Computed values

Q: What does PBEsol give for Ba3B2As4 in P212121 (+1% biaxial strain in the (010) plane) (remark: doubtful)?
A: The electron band mass is 0.75 mₑ.

Q: What does LDA give for Sn₃ZnO₄ in R3m (at 2 gigapascals)?
A: The electron band mass is 0.66 mₑ.

Task: estimate the LDA result for Al₇P₂As₅ in R3m (+1% biaxial strain parallel to (0001), zero out-of-plane strain) (remark: doubtful).
Answer: electron band mass 0.37 mₑ

Task: estimate the PBEsol+U result for CaTiO₂Se in Pmm2.
Answer: electron band mass 0.53 mₑ

Q: What does PBE give for Y₂TaNbO₈ in C2 (+2.4% (010) biaxial strain) (remark: doubtful)?
A: The electron band mass is 3.42 mₑ.

Q: What does PBEsol give for AuLi2AsS4 in P-42m (remark: doubtful: the gap is so narrow that the bands may be inverted)?
A: The electron band mass is 0.51 mₑ.

Task: estimate the optB86b-vdW result for Sr₃PbTi₂O₉ in P3̄m1.
Answer: electron band mass 0.54 mₑ

Task: estimate the PBEsol result for In2GaAlO6 in Cm.
Answer: electron band mass 0.21 mₑ

Task: estimate the PBEsol result for InScZnO₄ in R3m (-3% [11̄00] uniaxial strain).
Answer: electron band mass 0.26 mₑ

Task: estimate the PBE result for titanium tetrabromide (TiBr₄) in C2/c.
Answer: electron band mass 3.50 mₑ

Q: What does PBEsol give for BaAl₂HfO₆ in R32?
A: The electron band mass is 0.50 mₑ.

Q: What does r²SCAN give for Sr₂PbZrO₆ in Fm3̄m?
A: The electron band mass is 0.38 mₑ.

Task: estimate the PBE+D3(BJ) result for cadmium metasilicate (CdSiO₃) in C2/m.
Answer: electron band mass 0.34 mₑ

Task: estimate the PBE result for HfGeSi2N4O2 in P1 (on the lattice of TiGeSi2N4O2) (remark: doubtful).
Answer: electron band mass 1.05 mₑ

Task: estimate the GLLB-SC result for ordered GaP₀.₅As₀.₅ in P3m1.
Answer: electron band mass 0.11 mₑ

Task: estimate the r²SCAN result for zinc metasilicate (ZnSiO₃) in R32.
Answer: electron band mass 0.34 mₑ

Task: estimate the PBE result for Zr₃GeO₈ in P2/m.
Answer: electron band mass 0.59 mₑ

Task: estimate the revPBE result for Sc₂GeSiO₇ in Cm.
Answer: electron band mass 2.40 mₑ

Q: What does LDA+U give for CrMo₃O₁₂ in Pm?
A: The electron band mass is 1.26 mₑ.

Task: estimate the PBE result for Sc2GaN3 in P-3m1.
Answer: electron band mass 0.39 mₑ

Task: estimate the PBE result for CdPbSSe in R3m.
Answer: electron band mass 0.52 mₑ

Task: estimate the vdW-DF-cx result for Al₂BN₃ in P3m1 (at 2 gigapascals) (remark: doubtful).
Answer: electron band mass 0.67 mₑ

Task: estimate the rSCAN result for Al2PAs in Cm (remark: doubtful).
Answer: electron band mass 0.32 mₑ

Q: What does r2SCAN+rVV10 give for RbVCrO6 in Imma?
A: The electron band mass is 0.49 mₑ.